Simulation summary

formula  system  functional  remark  formation energy (against CH4(g), H2O(g) and H2(g)) [eV]  change in adsorption energy from the clean surface (positive if weaker) [eV]
C2H5-precovered Ru(0001) (5.9 C2H5 per nm²) with adsorbed CH3O  1.02 nm² cell  RPBE//rev-vdW-DF2  the same calculation in rev-vdW-DF2 missed its lab check on clean surfaces  2.33  1.15